Simulation summary

DFT-PBE run on CaSn (space group Cmcm), (100) surface, 9.6 Å film finished: mean nearest-neighbour (NN) spacing = 3.078 Å, film thickness (nucleus to nucleus) = 7.215 Å, shortest interatomic contact = 2.856 Å
DFT (LDA) run on NaAg2SbS4 (space group I-42m), (100) surface, 15.2 Å film finished: mean nearest-neighbour (NN) spacing = 2.412 Å, film thickness (nucleus to nucleus) = 14.92 Å, shortest interatomic contact = 2.330 Å